Within DFT-PBEsol, monoclinic ordered Zr₀.₅Ti₀.₅V₅ (#12) (remark: doubtful: the cell and its end members may not have kept one structure) is found to have an energy of mixing from TiV5 and ZrV5 in the Cmmm structure of 4.151 meV/atom.